With PBEsol, we obtain for the Mo-Pd compound MoPd2 [Immm, orthorhombic] a density of states within about 0.2 eV of the Fermi energy of 0.672 states/eV per atom and a ⟨v_F⟩ of 4.629 10⁵ m/s.
Calculations on the Sc-Co-Pt compound Sc3CoPt2 [P4/mmm, tetragonal] (at a pressure of 8 GPa) with LDA (VWN) yield a density of states within about 0.2 eV of the Fermi energy of 0.647 states/eV per atom and a degree of spin polarisation around E_F of -3.69 %.
With r2SCAN, we obtain for the Co-Cu compound Co4Cu [R-3m, rhombohedral] a density of states within about 0.2 eV of the Fermi energy of 0.667 states/eV per atom, a degree of spin polarisation around E_F of -61.10 % and a largest single-site spin moment (m_max) of 1.903 μB.
Calculations on Co2Zn2Ni3 [R3m] with PBEsol (remark: doubtful) yield a density of states within about 0.2 eV of the Fermi energy of 0.983 states/eV per atom and a degree of spin polarisation around E_F of -61.94 %.
With vdW-DF-cx, we obtain for the Sc-Hf-Au compound Sc5HfAu4 [P4/mmm, tetragonal] a density of states within about 0.2 eV of the Fermi energy of 0.847 states/eV per atom.
With PBEsol, we obtain for the Cd-Ta-Mo compound CdTa2Mo [P4/mmm, tetragonal] (at the lattice parameters of CdZr2Mo) a density of states within about 0.2 eV of the Fermi energy of 0.480 states/eV per atom.
Calculations on scandium cobalt lead germanide (Sc3CoPb3Ge2) [P-62m, hexagonal] (at the lattice parameters of Sc3CoGa3Ge2) with HSE06 yield a density of states within about 0.2 eV of the Fermi energy of 0.444 states/eV per atom.
With vdW-DF, we obtain for rhenium germanide (Re3Ge) [Pm-3n, cubic] a density of states within about 0.2 eV of the Fermi energy of 1.041 states/eV per atom.
With PBEsol, we obtain for vanadium tungsten hafnium carbide (VWHf2C4) [R-3m, rhombohedral] a density of states within about 0.2 eV of the Fermi energy of 0.361 states/eV per atom.
Calculations on the W-Ru-Ni compound W2Ru5Ni [Amm2, orthorhombic] with r2SCAN+rVV10 (remark: doubtful: the average over energy may be far from the value at the Fermi level itself, and can even change the other way) yield a density of states within about 0.2 eV of the Fermi energy of 0.625 states/eV per atom.
Calculations on Ta3ZnN [Cmcm] (at 4 GPa) with HSE06 yield a density of states within about 0.2 eV of the Fermi energy of 0.273 states/eV per atom.
With HSE06, we obtain for In5SiS4 [I4/m, tetragonal] (remark: doubtful: this method may have relaxed the cell to another structure than the given one) a density of states within about 0.2 eV of the Fermi energy of 0.176 states/eV per atom.
Calculations on the Ru-Ir-Ni-Al compound Ru3IrNiAl5 [P4mm, tetragonal] with LDA yield a density of states within about 0.2 eV of the Fermi energy of 0.518 states/eV per atom.
With TPSS, we obtain for SrPd2GeP [I4mm, tetragonal] a density of states within about 0.2 eV of the Fermi energy of 0.449 states/eV per atom.
With r2SCAN+rVV10, we obtain for niobium cobalt selenide (NbCoSe2) [P-4m2, tetragonal] (+3.6% biaxial strain parallel to (001)) a density of states within about 0.2 eV of the Fermi energy of 0.550 states/eV per atom, a ⟨v_F⟩ of 2.371 10⁵ m/s, a degree of spin polarisation around E_F of -1.51 %, a largest single-site spin moment (m_max) of 1.491 μB, a M_orb for the most magnetic atomic species of 0.053 μB and an E_strain of 22.28 meV/atom.
With vdW-DF, we obtain for titanium telluride (Ti5Te4) [I4/m, tetragonal] (+1.6% biaxial strain parallel to (100)) a density of states within about 0.2 eV of the Fermi energy of 0.832 states/eV per atom.
Calculations on D022 NbPd3 [I4/mmm, tetragonal] (ε_biax = +3% in the (110) plane, all other strains zero) with r2SCAN yield a density of states within about 0.2 eV of the Fermi energy of 0.489 states/eV per atom, a ⟨v_F⟩ of 4.512 10⁵ m/s, an E_strain of 39.12 meV/atom and an average in-plane normal stress (+ tensile, − compressive) of 12.74 GPa.
Calculations on the Ta-Pd compound TaPd [P4/nmm, tetragonal] (uniaxially strained by +2% along [100], zero transverse strain) with LDA yield a density of states within about 0.2 eV of the Fermi energy of 0.584 states/eV per atom, a ⟨v_F⟩ of 4.345 10⁵ m/s, an E_strain of 6.074 meV/atom and a uniaxial stress (+ tensile, − compressive) of 5.831 GPa.
With rev-vdW-DF2, we obtain for 1T-VS2 [P-3m1, trigonal] a density of states within about 0.2 eV of the Fermi energy of 0.726 states/eV per atom and a ⟨v_F⟩ of 3.164 10⁵ m/s.
With MS0, we obtain for Mo4AuGeC2 [P-6m2] (-2.4% uniaxial strain along [11-20]) a density of states within about 0.2 eV of the Fermi energy of 0.551 states/eV per atom.
With PBEsol, we obtain for Lu4CO3 [Cmmm, orthorhombic] (-4.5% biaxial strain parallel to (001)) a density of states within about 0.2 eV of the Fermi energy of 0.232 states/eV per atom, an E_strain of 65.12 meV/atom and an average in-plane normal stress (+ tensile, − compressive) of -18.83 GPa.
With SCAN, we obtain for the Ag-Co-Al compound AgCo3Al4 [P4/mmm, tetragonal] a density of states within about 0.2 eV of the Fermi energy of 0.435 states/eV per atom.
Calculations on barium vanadium cobalt phosphide (BaVCoP2) [I-4m2, tetragonal] (at a pressure of 6 GPa) with WC yield a density of states within about 0.2 eV of the Fermi energy of 0.885 states/eV per atom, a degree of spin polarisation around E_F of 32.80 % and a largest single-site spin moment (m_max) of 0.355 μB.
With PBEsol, we obtain for L21 UNi2In (+2.4% biaxial strain parallel to (001)) a density of states within about 0.2 eV of the Fermi energy of 1.562 states/eV per atom, a ⟨v_F⟩ of 1.751 10⁵ m/s, an E_strain of 14.40 meV/atom and an average in-plane normal stress (+ tensile, − compressive) of 5.811 GPa.